[r2SCAN meta-GGA] 3C-SiC in F-43m, interstitial C, in its lowest form at each charge (remark: not checked against measurements): algebraically smallest eigenvalue of P_ij, the elastic dipole tensor, in the +2 charge state with E_F at the valence-band edge (positive if the crystal expands) = 13.9 eV, elastic dipole P_mid (intermediate eigenvalue, positive for outward expansion of the crystal), charge +2, E_F = VBM = 13.9 eV, highest principal component of the elastic dipole tensor, P_max (charge state +2, Fermi level at the valence band maximum, positive for expansion of the host) = 20.8 eV
[HSE06 hybrid DFT] quartz (SiO₂) in P3₂21, No. 154, iridium at an interstitial site (Irᵢ), ground-state structure at each charge state q (remark: the supercell may bias an open shell's anisotropy; not checked against measurements): algebraically smallest eigenvalue of P_ij, the elastic dipole tensor, in the +1 charge state with E_F at the valence-band edge (positive if the crystal expands) = 3.1 eV, elastic dipole P_mid (intermediate eigenvalue, positive for outward expansion of the crystal), charge +1, E_F = VBM = 3.6 eV, highest principal component of the elastic dipole tensor, P_max (charge state +1, Fermi level at the valence band maximum, positive for expansion of the host) = 5.9 eV
[HSE06 hybrid DFT] ferroelectric orthorhombic HfO₂, lanthanum at the hafnium position (LaHf), ground-state structure at each charge state q (remark: not checked against measurements): algebraically smallest eigenvalue of P_ij, the elastic dipole tensor, in the -1 charge state with E_F at the valence-band edge (positive if the crystal expands) = 15.7 eV, elastic dipole P_mid (intermediate eigenvalue, positive for outward expansion of the crystal), charge -1, E_F = VBM = 19.0 eV, highest principal component of the elastic dipole tensor, P_max (charge state -1, Fermi level at the valence band maximum, positive for expansion of the host) = 25.5 eV
[r2SCAN meta-GGA] indium gallium zinc oxide (InGaZnO₄) in P2/m, No. 10, rhodium at the gallium position (RhGa), no cation disorder, lowest-energy defect geometry at each charge (remark: the supercell may bias an open shell's anisotropy; not checked against measurements): P_min (q = 0), lowest principal value of the elastic dipole tensor P_ij (P > 0 for expansion) = 3.9 eV, second-largest principal component of the elastic dipole tensor for charge state 0 (positive if the defect expands the lattice) = 6.1 eV, P_1 in the 0 charge state (elastic dipole principal values ordered P_1 ≥ P_2 ≥ P_3, positive for dilatation of the crystal) = 7.0 eV
[r2SCAN meta-GGA] β-Si₃N₄, aluminum at the silicon position (AlSi), ground-state structure at each charge state q (remark: not checked against measurements): algebraically smallest eigenvalue of P_ij, the elastic dipole tensor, in the -1 charge state with E_F at the valence-band edge (positive if the crystal expands) = 5.5 eV, elastic dipole P_mid (intermediate eigenvalue, positive for outward expansion of the crystal), charge -1, E_F = VBM = 8.0 eV, highest principal component of the elastic dipole tensor, P_max (charge state -1, Fermi level at the valence band maximum, positive for expansion of the host) = 9.1 eV
[HSEsol] monoclinic ZrO₂, sulfur at the oxygen position (SO), ground-state structure at each charge state q (remark: the supercell may bias an open shell's anisotropy; not checked against measurements): algebraically smallest eigenvalue of P_ij, the elastic dipole tensor, in the -1 charge state with E_F at the valence-band edge (positive if the crystal expands) = -0.1 eV, elastic dipole P_mid (intermediate eigenvalue, positive for outward expansion of the crystal), charge -1, E_F = VBM = 10.0 eV, highest principal component of the elastic dipole tensor, P_max (charge state -1, Fermi level at the valence band maximum, positive for expansion of the host) = 20.6 eV
[DD-r2SCAN] corundum (Al₂O₃), phosphorus at the aluminum position (PAl), ground-state structure at each charge state q (remark: the supercell may bias an open shell's anisotropy; not checked against measurements): algebraically smallest eigenvalue of P_ij, the elastic dipole tensor, in the -1 charge state with E_F at the valence-band edge (positive if the crystal expands) = 9.9 eV, elastic dipole P_mid (intermediate eigenvalue, positive for outward expansion of the crystal), charge -1, E_F = VBM = 22.4 eV, highest principal component of the elastic dipole tensor, P_max (charge state -1, Fermi level at the valence band maximum, positive for expansion of the host) = 22.4 eV
[r2SCAN meta-GGA] hafnium zirconium oxide (HfZrO₄) in Pc, No. 7, oxygen interstitial paired with tungsten at the hafnium position (Oᵢ–W_Hf), chemically ordered alloy, most stable configuration at every charge state (remark: not checked against measurements): algebraically smallest eigenvalue of P_ij, the elastic dipole tensor, in the +2 charge state with E_F at the valence-band edge (positive if the crystal expands) = -8.4 eV, elastic dipole P_mid (intermediate eigenvalue, positive for outward expansion of the crystal), charge +2, E_F = VBM = 7.4 eV, highest principal component of the elastic dipole tensor, P_max (charge state +2, Fermi level at the valence band maximum, positive for expansion of the host) = 9.0 eV
[r2SCAN meta-GGA] beta-Ga₂O₃, antimony at an interstitial site (Sbᵢ), most stable configuration on the diffusion path (remark: a rival form or path lies close; not checked against measurements): algebraically smallest eigenvalue of P_ij, the elastic dipole tensor, in the +3 charge state with E_F at the valence-band edge (positive if the crystal expands) = 15.9 eV, elastic dipole P_mid (intermediate eigenvalue, positive for outward expansion of the crystal), charge +3, E_F = VBM = 20.3 eV, highest principal component of the elastic dipole tensor, P_max (charge state +3, Fermi level at the valence band maximum, positive for expansion of the host) = 37.6 eV
[DD-r2SCAN] aluminum nitride (AlN), oxygen at the nitrogen position paired with oxygen at the nitrogen position (ON–ON), ground-state structure at each charge state q (remark: not checked against measurements): algebraically smallest eigenvalue of P_ij, the elastic dipole tensor, in the -2 charge state with E_F at the valence-band edge (positive if the crystal expands) = -1.3 eV, elastic dipole P_mid (intermediate eigenvalue, positive for outward expansion of the crystal), charge -2, E_F = VBM = 22.3 eV, highest principal component of the elastic dipole tensor, P_max (charge state -2, Fermi level at the valence band maximum, positive for expansion of the host) = 23.8 eV
[HSEsol] gallium nitride (GaN), oxygen at the nitrogen position paired with lithium at the gallium position (ON–LiGa), ground-state structure at each charge state q (remark: not checked against measurements): algebraically smallest eigenvalue of P_ij, the elastic dipole tensor, in the -1 charge state with E_F at the valence-band edge (positive if the crystal expands) = -0.5 eV, elastic dipole P_mid (intermediate eigenvalue, positive for outward expansion of the crystal), charge -1, E_F = VBM = 0.3 eV, highest principal component of the elastic dipole tensor, P_max (charge state -1, Fermi level at the valence band maximum, positive for expansion of the host) = 1.3 eV
[HSE06 hybrid DFT] Si, osmium at an interstitial site (Osᵢ), ground-state structure at each charge state q: algebraically smallest eigenvalue of P_ij, the elastic dipole tensor, in the -1 charge state with E_F at the valence-band edge (positive if the crystal expands) = -1.2 eV, elastic dipole P_mid (intermediate eigenvalue, positive for outward expansion of the crystal), charge -1, E_F = VBM = -0.8 eV, highest principal component of the elastic dipole tensor, P_max (charge state -1, Fermi level at the valence band maximum, positive for expansion of the host) = -0.8 eV